Na2LaBiTe4 (P2/m)
functional: mTASK
mean electron mass: 0.32 m_e

AuCu4 (I4/m)
functional: HISS
remark: without LO-TO splitting
top optical phonon: 197 cm-1

Li2YAlSeS3 (Pm)
functional: PBEsol
hole mass (harmonic mean over directions): 0.458 m_e
shear modulus (Hill average): 34.32 GPa
Young's modulus (Hill average): 84.87 GPa
Poisson's ratio (Hill average): 0.236
longitudinal speed of sound in a polycrystal: 5.374 km/s

Be2Zn3Se3TeS (Cm)
functional: PBEsol
mean electron mass: 0.16 m_e

TiRh2Li (P4/mmm), at the lattice parameters of TiRh2Zn
functional: MS-PBEl
density of states within about 0.2 eV of the Fermi level: 0.428 states/eV per atom
mean Fermi velocity: 5.689 10⁵ m/s

Sb3AlP3As (Amm2)
functional: PBEsol
density of states within about 0.4 eV of the Fermi level: 0.316 states/eV per atom
highest zone-centre vibration of the computed cell: 281.3 cm⁻¹

Tl2SiSe3 (P-1), -2.4% biaxial strain in the (001) plane
functional: PBEsol
calculated band gap: 1.1 eV
expt.: unstrained Tl2SiSe3 (phase not stated): band gap 2.1 eV

ScAgSn (Imm2), at the lattice parameters of ScAgGa
functional: HSE06
density of states within about 0.4 eV of the Fermi level: 0.424 states/eV per atom
highest zone-centre vibration of the computed cell: 267.5 cm⁻¹

BaCu2O2 (I4_1/amd), pressure: 6 GPa
functional: B3LYP
calculated band gap: 3.2 eV

Ba2Rh2Zn (Immm)
functional: LDA
density of states within about 0.2 eV of the Fermi level: 0.391 states/eV per atom

Zn3GaAlO6 (R3m)
functional: PBEsol
calculated band gap: 1.3 eV

MgZnIn (P-62m), at the lattice parameters of MgZnAl
functional: HSE06
density of states within about 0.2 eV of the Fermi level: 0.306 states/eV per atom